DFT results

TiTcO₄ (space group P-42₁m, tetragonal)
functional: DFT-r2SCAN
remark: not an altermagnet
spin polarisation of a current along its best direction: 0.00 %
largest altermagnetic splitting: 0.00 eV
mean altermagnetic splitting: 0.000 eV

Mg₃Ti₃O₈ (space group C2/m, monoclinic)
functional: r2SCAN+U
remark: not an altermagnet
spin polarisation of a current along its best direction: 0.00 %
largest altermagnetic splitting: 0.00 eV
mean altermagnetic splitting: 0.000 eV

Sc₄FeGa₁₂ (space group Im-3m, cubic)
functional: DFT-r2SCAN
remark: not an altermagnet
spin polarisation of a current along its best direction: 0.00 %
largest altermagnetic splitting: 0.00 eV
mean altermagnetic splitting: 0.000 eV

h-FeScO₃
functional: r2SCAN+U
remark: not an altermagnet, but too close in energy to one to be ranked
spin polarisation of a current along its best direction: 0.00 %
largest altermagnetic splitting: 0.00 eV
mean altermagnetic splitting: 0.000 eV

Y₁₀NiAl₃ (space group P6₃/mmc, hexagonal)
functional: DFT-r2SCAN
remark: not an altermagnet
spin polarisation of a current along its best direction: 0.00 %
largest altermagnetic splitting: 0.00 eV
mean altermagnetic splitting: 0.000 eV

YCoC (space group P42/mmc)
functional: DFT-r2SCAN
remark: not an altermagnet
spin polarisation of a current along its best direction: 0.00 %
largest altermagnetic splitting: 0.00 eV
mean altermagnetic splitting: 0.000 eV

Fe₂F₇ (space group Imma, orthorhombic)
functional: r2SCAN+U
spin polarisation of a current along its best direction: 0.00 %
largest altermagnetic splitting: 0.00 eV
mean altermagnetic splitting: 0.000 eV
lead of the best altermagnetic order over the best other: -1.8 meV per magnetic atom

Cm4CN (space group P4122)
functional: r2SCAN+rVV10
remark: not an altermagnet
spin polarisation of a current along its best direction: 0.00 %

Fe₃Ir₄Ga (space group P4/mmm, tetragonal)
functional: DFT-r2SCAN
remark: not an altermagnet
spin polarisation of a current along its best direction: 0.00 %
largest altermagnetic splitting: 0.00 eV
mean altermagnetic splitting: 0.000 eV

CeClF (space group P4₂/mmc, tetragonal)
functional: r2SCAN+U
spin polarisation of a current along its best direction: 17 %
largest altermagnetic splitting: 0.48 eV
mean altermagnetic splitting: 0.175 eV
lead of the best altermagnetic order over the best other: 1.2 meV per magnetic atom

pyrochlore iron(III) fluoride
functional: r2SCAN+U
remark: not an altermagnet
spin polarisation of a current along its best direction: 0.00 %
largest altermagnetic splitting: 0.00 eV
mean altermagnetic splitting: 0.000 eV

LiMnMoO₄F (space group P-1, triclinic)
functional: DFT-r2SCAN
remark: not an altermagnet
spin polarisation of a current along its best direction: 0.00 %
largest altermagnetic splitting: 0.00 eV
mean altermagnetic splitting: 0.000 eV